{"formula": "cubic Ca₃Hf₂Ge", "sg": "Fd3̄m", "xc": "r2SCAN", "net spin moment [μB per atom]": 0.0}
{"formula": "rhombohedral Co₆Pd₃Se₈", "sg": "R3̄m", "xc": "r2SCAN", "bulk elastic modulus [GPa]": 59}
{"formula": "VNiSi2", "sg": "P21/m", "xc": "r2SCAN", "volume per atom [Å3/atom]": 13}
{"formula": "trigonal Ba₆AuScHf₂Ti₂O₁₈", "sg": "P3m1", "xc": "r2SCAN", "net spin moment [μB per atom]": 0.0}
{"formula": "triclinic Hg₅GaP₂O", "sg": "P1̄", "xc": "r2SCAN+rVV10", "D_calc [g/cm^3]": 9.10, "energy above the lowest-energy combination of other phases [meV/atom]": 70, "E_coh per atom [eV per atom]": 2.26, "N(EF) [per eV per atom]": 0.14}
{"formula": "tetragonal Mg₂SiSe₄", "sg": "I4̄", "case": "(121) slab", "xc": "r2SCAN+rVV10", "γ_surf [J m-2]": 0.7}
{"formula": "monoclinic Li₅AgSb₂O₈", "sg": "P2", "xc": "a learned potential, on a structure that the potential relaxed and DFT didn't", "volume of the MLFF-optimized structure without DFT optimization [Å3/atom]": 10.20, "E_f (MLIP energy and geometry, not DFT-relaxed) [eV per atom]": -1.857, "MLIP energy above competing phases (MLIP-relaxed structure, no DFT relaxation) [meV/atom]": 52}
{"formula": "orthorhombic NiCrO₄", "sg": "Cmcm", "xc": "r2SCAN+U", "bulk elastic modulus [GPa]": 85}
{"formula": "cubic Sr₃PbTe₄", "sg": "Pm3̄m", "xc": "HSE06 with spin-orbit coupling", "computed bandgap [eV]": 0.7}
{"formula": "orthorhombic MgTaN₂", "sg": "Pnma", "case": "spin-paired calculation", "xc": "r2SCAN", "volume per atom [Å3/atom]": 10}
{"formula": "cubic NbMn₂", "sg": "Fd3̄m", "xc": "r2SCAN+rVV10", "bulk elastic modulus [GPa]": 100}
{"formula": "orthorhombic ZrTiGe₂N₅", "sg": "Cmcm", "xc": "r2SCAN", "volume per atom [Å3/atom]": 10}
{"formula": "rhombohedral Sr₂CoRh", "sg": "R3m", "case": "double counting: fixed, bands: pbesol, kelvin: 600", "xc": "PBEsol+DMFT at 600 K with a fixed double counting, paramagnetic", "DMFT gap in the paramagnetic phase [eV]": 0.0, "DMFT quasiparticle mass enhancement m*/mb": 2.20, "electronic specific heat coefficient γ per formula unit from dynamical mean-field theory [mJ/(mol K²)]": 40.6, "maximum persistent local moment μ_loc (one Cartesian component, paramagnetic DMFT) [Bohr magnetons]": 1.05, "largest DMFT instantaneous local moment m_inst along the spin quantisation axis [Bohr magnetons]": 1.63}
{"formula": "tetragonal ZnVN₂", "sg": "I4̄2d", "xc": "r2SCAN", "net spin moment [μB per atom]": 0.2}
{"formula": "cubic CuTi₂Te₄", "sg": "Fd3̄m", "case": "(310) slab", "xc": "r2SCAN", "γ_surf [J m-2]": 0.5}
{"formula": "tetragonal BaC₂", "sg": "I4̄m2", "xc": "r2SCAN", "net spin moment [μB per atom]": 0.0}
{"formula": "trigonal LiFeTe₂", "sg": "P3̄m1", "xc": "r2SCAN", "net spin moment [μB per atom]": 0.0}
{"formula": "tetragonal CoRhBi", "sg": "I4̄m2", "xc": "r2SCAN+rVV10", "D_calc [g/cm^3]": 10.71, "energy above the lowest-energy combination of other phases [meV/atom]": 393, "E_coh per atom [eV per atom]": 4.19, "N(EF) [per eV per atom]": 0.75}
{"formula": "triclinic CuPt₂ScO₆", "sg": "P1̄", "xc": "r2SCAN", "D_calc [g/cm^3]": 8.80, "energy above the lowest-energy combination of other phases [meV/atom]": 58, "E_coh per atom [eV per atom]": 5.07}
{"formula": "trigonal NaLi₄Sc₆Cr₃O₆(CO₃)₁₀", "sg": "P3̄", "xc": "r2SCAN", "remark": "the magnetic order is undecided", "net spin moment [μB per atom]": 0.1}
{"formula": "TiGeSi", "sg": "Cmcm", "case": "(010) surface", "xc": "r2SCAN", "WF [eV]": 4.2}
{"formula": "tetragonal BaAgInP₂", "sg": "I4̄m2", "xc": "HSEsol", "net spin moment [μB per atom]": 0.0}
{"formula": "orthorhombic HfVB₄", "sg": "Pbam", "xc": "r2SCAN", "net spin moment [μB per atom]": 0.0}
{"formula": "NaTlRhMo2O3(PO4)3", "sg": "P-1", "xc": "r2SCAN+U", "volume per atom [Å3/atom]": 13}
{"formula": "Ga2GeTe4", "sg": "P212121", "xc": "r2SCAN+rVV10", "net spin moment [μB per atom]": 0.0}
{"formula": "triclinic SrNbVO₆", "sg": "P1̄", "xc": "r2SCAN", "net spin moment [μB per atom]": 0.0}
{"formula": "monoclinic Ga₂MoO₅", "sg": "P2/c", "xc": "r2SCAN", "ΔEf [eV per atom]": -1.9}
{"formula": "triclinic YNiNbO₅", "sg": "P1̄", "xc": "r2SCAN+U", "D_calc [g/cm^3]": 5.69, "energy above the lowest-energy combination of other phases [meV/atom]": 57}
{"formula": "Ti5Mn3C", "sg": "P4/mmm", "xc": "PBEsol", "computed bandgap [eV]": 0.0}
{"formula": "rhombohedral MgMnN₂", "sg": "R3̄m", "case": "spin-paired calculation", "xc": "r2SCAN", "D_calc [g/cm^3]": 5.16, "E_coh per atom [eV per atom]": 4.05, "N(EF) [per eV per atom]": 1.439}
{"formula": "rhombohedral Cd₂Cr₄TeS₇", "sg": "R3m", "case": "(022̄1) slab", "xc": "r2SCAN", "remark": "may be polar", "γ_surf [J m-2]": 0.8}
{"formula": "monoclinic SrInRuO₅", "sg": "C2/c", "xc": "r2SCAN", "volume per atom [Å3/atom]": 15}